Calculations on the reactant complex of the gas-phase protolysis W((CH3)3CN)2(N(CH3)2)2 + HCOOH → W((CH3)3CN)2(N(CH3)2)(HCOO) + HN(CH3)2 (singlet) with ωB97X-D3(BJ) yield a H-N distance (bond that the reaction forms) of 1.71 Å and a H-N Mayer bond order (bond that the reaction forms) of 0.12.

Calculations on the transition state of the gas-phase protolysis Ru(Me-amd)2(CO)2 + H2O2 → Ru(Me-amd)(OOH)(CO)2 + HMe-amd (singlet path; HMe-amd: N,N'-dimethylacetamidine, Me-amd: N,N'-dimethylacetamidinate) with ωB97X-D3(BJ) yield a H-N distance (forming bond) of 1.60 Å and a H-N Mayer bond order (forming bond) of 0.13.